First-principles data

We ran r2SCAN+D3(BJ) on a Se-on-Te substitution (Se_Te) (4-fold site) in PdTe4 in Pmna (1/32 substitution) and found that its density of states within about 0.4 eV of the Fermi level is 0.470 states/eV per atom.
When P substituting for B in Mg2Ir5B2Ge in P4/mbm (1 in 8) is calculated with r2SCAN, the density of states within about 0.4 eV of the Fermi level is 0.202 states/eV per atom.
When W4Ni11Pt in I-42m is calculated with r2SCAN-L, the density of states within about 0.4 eV of the Fermi level is 0.423 states/eV per atom.
When Fe10ZrSi2 in C2/m is calculated with PBEsol, the density of states within about 0.4 eV of the Fermi level is 1.003 states/eV per atom, the spin polarisation near the Fermi level is -15.09 % and the largest spin moment on one atom is 2.131 μB.
We ran LDA on PtNi5Al6 in P4/mmm and found that its density of states within about 0.4 eV of the Fermi level is 0.411 states/eV per atom.
We ran LDA on neutral interstitial Mn (Mn_i) in MnZr6Si2 in P31m (27-atom host supercell) and found that its density of states within about 0.4 eV of the Fermi level is 0.961 states/eV per atom.
We ran PBEsol on neutral antisite Ag on the Te sublattice (Ag_Te) (next to 4 Ag and 2 Sb) in Ag3SbTe4 in C2/m (24-atom host supercell) and found that its density of states within about 0.4 eV of the Fermi level is 0.416 states/eV per atom.
We ran HSE06 on Nb15Ti in Pm-3m and found that its density of states within about 0.4 eV of the Fermi level is 1.200 states/eV per atom.